Calculated properties

Ir [Fm-3m], in shear on (001) along [110], other stresses relaxed by r2SCAN meta-GGA (remark: past the first instability in r2SCAN) -> length of the most stretched Ir–Ir bond at 10.5% shear strain 2.842 Å, length of the most stretched Ir–Ir bond at 14% shear strain 2.892 Å, length of the most stretched Ir–Ir bond at 17.5% shear strain 2.946 Å, length of the most stretched Ir–Ir bond at 21% shear strain 3.004 Å